Simulation summary

Compound & Space group & Case & Method & Remark & E$_{vac}$ − E$_F$ [eV] \\
\hline
Sr$_3$Au$_2$Ge$_2$ & - & (001)-oriented film, around 14 Å in thickness, indices relative to the ordered structure's axes, outermost Sr exchanged for Na & DFT-r2SCAN & - & 2.82 \\
YPtAg & - & (010)-oriented film, thickness: approx. 14 Å, indexing: ordered cell & WC & - & 2.16 \\
NiCu$_5$(010) & No. 38 & 7.5-Å-thick slab & DFT-PBEsol & - & 4.48 \\
Ca2PbBr6 & - & Se substituting for Br (next to 1 Ca and 2 Pb) in a sheet, 1 in 18 & DFT-PBEsol & - & 6.45 \\
Sr$_4$Ag(010) & No. 43 & 11.3-Å-thick slab & DFT-PBEsol & - & 2.55 \\
MgZrIrAl(110) & No. 216 & 9.0-Å-thick slab & DFT (LDA) & - & 3.81 \\
Pt3Cu2 & P-3m1 & (10-10) surface, 7.0 Å film & r²SCAN+SOC & - & 5.08 \\
TaMoB & - & (001) film, about 8 Å thick (on the ordered crystal's own axes), with Ni for the outermost Mo & DFT-PBEsol & - & 4.54 \\
Ir4Zn5 & - & (110) film, about 11 Å thick ({100} on the underlying cubic axes), with Cd for the outermost Zn & DFT-PBEsol & - & 4.92 \\
VS & Pnma & (010) surface, 9.5 Å film & HISS & doubtful: this k-mesh is coarse for a metal & 4.24 \\
Y6Au5Sn & Cmmm & (010) surface, 15.2 Å film & DFT-PBEsol & - & 3.42 \\
FePd$_3$Au(001) & No. 15 & 9.0-Å-thick slab & DFT-r2SCAN & - & 4.93 \\
ZrPtZn2 & F-43m & (110) surface, 6.7 Å film & DFT (LDA) & - & 3.95 \\
NiAl$_4$(110) & No. 139 & 7.8-Å-thick slab & DFT-PBEsol & - & 4.55 \\
Pd$_5$BiSe$_2$ & No. 139 & 2D sheet, 1 monolayer & HSE06+D3(BJ) & - & 4.94 \\
Nb$_2$RhCo$_2$(100) & No. 127 & 6.7-Å-thick slab & DFT-PBEsol & - & 4.15 \\